First-principles data

At the rev-vdW-DF2 level, the reaction Ru(Cp)* + H* → Ru* + CpH* on Ru(0001) (remark: this method missed its lab check; the saddle is only one stage's, and another may be higher; DFT didn't follow the whole path) shows an activation energy Ea (reference: reactants adsorbed separately) of 1.61 eV.
At the rev-vdW-DF2 level, the reaction MoCp(CO)2(NO)* + O* → Mo(CO)2(NO)* + cyclo[CH(O)CHCHCHCH]* on Mo(110) (remark: this method missed its lab check; the path may rise further; only an estimate, as no saddle converged) shows an activation energy Ea (reference: reactants adsorbed separately) of 4.89 eV.